First-principles data

Hf$_2$ReAl (Fm-3m), (331) facet / r²SCAN+rVV10 / work function Φ: 4.24 eV
Sc$_2$PCl$_2$ (R-3m) / vdW-DF3-opt2 / volume per atom: 20.8 Å^3/atom
GaSb:Be ([Be] = 10^20.7 cm⁻³, growth temperature 700 °C, anion share 1) / r²SCAN / log₁₀(p/cm⁻³): 20.69 / log₁₀ solid solubility (cm⁻³): 20.65
Lu$_3$Ni$_7$B$_2$ (P6$_3$/mmc) / r²SCAN / density: 10.54 g cm⁻³ / decomposition energy ΔE$_d$ (compound minus competing phases): -29 meV/atom / E$_{coh}$: 5.37 eV/atom / D(E$_F$): 0.45 per eV per atom
type-B CoSi$_2$ on silicon doped at 3 × 10²⁰ cm⁻³ with phosphorus occupying 2/3 of the sites in plane 2 / GGA-PBEsol / ideal work of separation: 2.85 J/m^2 / penetration of E$_F$ into the bands of the slab: 0.069 eV
Th$_2$COSe (P6$_3$mc) / r²SCAN+rVV10 / density: 9.17 g cm⁻³ / decomposition energy ΔE$_d$ (compound minus competing phases): 37 meV/atom / E$_{coh}$: 7.38 eV/atom
cubic perovskite RbHgF$_3$, element: F, temperature: 800, vacancies: 0 / PET-MAD, by classical dynamics (remark: an upper limit) / base-10 logarithm of the tracer self-diffusion coefficient of fluorine (or an upper bound on it) in the perfect lattice at 800 K, from molecular dynamics with a universal machine-learning potential: -8.17 cm²/s / decimal logarithm of the perfect-crystal fluorine-ion conductivity at 800 K (universal-potential molecular dynamics, estimate or upper limit): -3.87 S/cm
tetragonal SmAg2Ge2 (I4/mmm) / r²SCAN / density: 8.50 g cm⁻³ / decomposition energy ΔE$_d$ (compound minus competing phases): -3 meV/atom / D(E$_F$): 0.20 per eV per atom